DFT results

DFT-r2SCAN run on one additional Sb atom in an sp²-bonded amorphous BN network, charge +2 e, most stable site in each amorphous cell, cell-averaged (remark: the glass is a bond-switching model) finished: Sb Bader charge = 1.19 e, total spin magnetic moment = 1 μ_B
r²SCAN with HSE06 band edges run on cubic BAs, Pt interstitial defect (remark: a lower state may be missing; a further charge may be stable; a charge may not be stable) finished: upper limit of the stable charge-state range = 2 e
LAK on r²SCAN geometries run on amorphous In-Ga-Zn oxide (In:Ga:Zn = 1:3:6), H on metal at an O vacancy holding two H (charge 0) (remark: such values missed their lab check, which had only other elements; a learned potential made the glass; some sites include a lasting rearrangement of the glass) finished: site-averaged ²H NMR quadrupolar coupling magnitude C_Q (16 sites) = 0.064 MHz, ²H nuclear quadrupole coupling constant C_Q (absolute value, minimum over 16 sites) = 0.033 MHz, max abs(C_Q) for ²H over 16 sites = 0.088 MHz, site-to-site variation in the absolute ²H quadrupole coupling constant C_Q (1σ, 16 sites) = 0.017 MHz, size of the quadrupole coupling C_Q of ²H, mean over the 3 sites where it's bonded to 1 Ga and 1 Zn = 0.073 MHz, size of the quadrupole coupling C_Q of ²H, mean over the 3 sites where it's bonded to 1 In and 1 Zn = 0.044 MHz
harmonic transition-state theory on r²SCAN+rVV10//rev-vdW-DF2 run on reaction Ru(C6H6)(chd)* + O* → Ru(chd)* + cyclo[CH(O)CHCHCHCHCH]* on Ru(10-15), chd: 1,3-cyclohexadiene (remark: the same calculation in rev-vdW-DF2 missed its lab check on barriers; an adsorbate's ring lies on the surface, and has nearly left its metal; an earlier saddle may be higher) finished: log₁₀(k_1/s⁻¹), forward step, per site with θ = 1 for each adsorbed reactant, T = 200 °C = -13.4, log₁₀(k_1/s⁻¹), forward step, per site with θ = 1 for each adsorbed reactant, T = 300 °C = -8.7, log₁₀(k_1/s⁻¹), forward step, per site with θ = 1 for each adsorbed reactant, T = 400 °C = -5.5
r²SCAN+rVV10 run on 3C-SiC(001)-2×1 with the rest of the surface covered by H, reaction SiH3* + H* → SiH2* + H2(g) (elimination from an adsorbed fragment; the group's H leaves with the other site's H) at the two atoms of one dimer (Si-SiH3 and Si-H), periodic surface cell, 1.52 nm² (remark: not checked against measurements; the path's product lies well above the lowest) finished: reaction energy with products at infinite separation = 2.83 eV, reaction energy to the adsorbed products, before desorption = 2.74 eV, E_des of the gaseous product = 0.08 eV
DFT-r2SCAN run on Mo solute at the Σ9(114)[11̄0] STGB in fcc Ir, solute concentration at the boundary of 1 atom/1.25 nm² (remark: not checked against measurements; the parted cell's thin grains changed as it relaxed) finished: segregation energy to the free surface, referenced to a substitutional solute in bulk Ir, without solute migration to another surface site after cleavage (negative favours segregation) = 0.35 eV
DFT-HSE06 run on Cu atom at an interstitial site inside a suspended 1T-PtSe₂ monolayer (remark: a charge is only barely stable) finished: largest stable q (signed) = 1 e, lowest stable charge state = -1 e
harmonic transition-state theory on optB88-vdW//rev-vdW-DF2 run on the reaction Al(Me-amd)Cl* → Al(Me-amd)* + Cl* on Al/Ru-terminated RuAl(110), Me-amd: N,N'-dimethylacetamidinate (remark: the same calculation in rev-vdW-DF2 missed its lab check on barriers) finished: log10 of the forward rate constant in s⁻¹ at 200 °C = 11.3, log10 of the forward rate constant in s⁻¹ at 300 °C = 11.7, log10 of the forward rate constant in s⁻¹ at 400 °C = 12.0, log10(k_rev/s⁻¹) at 300 °C, per site at unit coverages = 12.7
rev-vdW-DF2 run on α-Al₂O₃ (surface orientation (11̄02), no adsorbates), ordered monolayer of the sulfonic acid C4H10O3S (R-SO3H → RSO3* + H*, R = butyl, H* on a surface anion), surface density 4.11 molecules per nm², 1 in each cell (remark: this kind of calculation missed its lab check) finished: SAM thickness (uncoated surface's top atom to molecules' top atom, H atoms excluded) = 6.3 angstrom
r²SCAN+rVV10 on rescaled r²SCAN geometries run on NiSi (Pnma), O trapped at a vacancy of Si, O next to 1 Si and 3 Ni, including the vacancy's formation, O taken from O2 gas, removed Si referred to the pure element (remark: not checked against measurements) finished: dissolution energy neglecting zero-point vibrations = 0.62 eV, solution energy including r2SCAN zero-point energy = 0.65 eV
DFT-r2SCAN run on Sn interstitial in a-LaAlO₃, ensemble mean over amorphous models, lowest-energy site in each (remark: not checked against measurements; a learned potential made the glass) finished: (+4/+2) CTL above the VBM = 1.59 eV, (+2/+1) CTL above the VBM = 2.88 eV, (+1/0) CTL above the VBM = 2.90 eV
DFT-r2SCAN run on baddeleyite (ZrO₂), Pt substituting for Zr, μ_tot(q = -3) = 1 μB, μ_tot(q = -4) = 0 μB, q = -3 in a metastable atomic configuration (remark: it has rearranged away from the named sites; one charge is never the lowest (negative U); the host also self-traps holes; such values missed their lab check) finished: emission FWHM at 0 K for hole capture in charge state -4 = 0.41 eV